{"formula": "CaRuO4", "sg": "I41/amd", "case": "La_Ca, 1 out of 6", "xc": "optB88-vdW", "remark": "doubtful", "net μ_spin per cell [Bohr magnetons]": 0.008, "largest local magnetic moment (spin contribution) [Bohr magnetons]": 0.951}